r2SCAN meta-GGA gives intermetallic HfPd12Au6 (space group No. 148) a ρλ product along the least favorable axis of 27.6 ×10⁻¹⁶ Ω m².
r2SCAN+rVV10 predicts that Rb8Sb2S (space group No. 71) has a Rb 4p PDOS per atom integrated over occupied states of 6.0, an occupied Rb 4p band center relative to the valence band maximum of -12.37 eV, a Sb 5s PDOS per atom integrated over occupied states of 1.8, an occupied Sb 5s band center relative to the valence band maximum of -7.23 eV, a Sb 5p PDOS per atom integrated over occupied states of 4.8 and an occupied Sb 5p band center relative to the valence band maximum of -0.37 eV.
r2SCAN meta-GGA gives intermetallic MgAu2Al (space group No. 225) an average volume per atom of 16.7 Å³ per atom.
r2SCAN meta-GGA predicts that intermetallic Sc3Ir (space group No. 71) has an average Bader volume per Sc atom of 15.3 Å^3 and an average Bader volume per Ir atom of 35.3 Å^3.
r2SCAN meta-GGA predicts that intermetallic Mn2Ni3Ga (space group No. 164) has a mean Bader charge on manganese atoms of 0.63 e, a mean Bader charge on nickel atoms of -0.48 e and a mean Bader charge on gallium atoms of 0.20 e.
r2SCAN meta-GGA predicts that intermetallic Pd2ZnIn (space group No. 123) has an average volume per atom of 15.8 Å³ per atom.
r2SCAN meta-GGA gives ScNiCuSi2 (scandium nickel copper silicide) (space group No. 119) a dip position in the reflection spectrum of 500 nm and a reflectivity at the bottom of the spectral dip of 42 %.
r2SCAN meta-GGA predicts that La3Cu4Sn2Ge2 (lanthanum copper tin germanide) (space group No. 71) has an ε″ (interband, 0.5 eV) of 24, an ε″ (interband, 0.75 eV) of 12, an ε″ (interband, 1 eV) of 17, an ε″ (interband, 1.25 eV) of 26, an ε″ (interband, 1.5 eV) of 23 and an ε″ (interband, 2 eV) of 20.